Calculations on orthorhombic Pt₅SrGe₂ in Immm, #71 with DFT-r2SCAN yield a resistivity times mean free path along worst axis of 33.8 ×10⁻¹⁶ Ω m².

Calculations on trigonal Al₂Au₂AgSr in P-3m1, #164 with DFT-r2SCAN yield a resistivity times mean free path along worst axis of 132 ×10⁻¹⁶ Ω m².